{"compound": "(001) tetragonal HfNbSn surface", "space_group": "I4/mmm, No. 139", "system": "15.2 Å film", "method": "HSE06", "density of states within about 0.2 eV of the Fermi level [states/eV per atom]": 0.258}
{"compound": "(010) monoclinic NiSe4V2 surface", "space_group": "C2/m, No. 12", "system": "5.0 Å film", "method": "PBEsol", "work function [eV]": 5.08}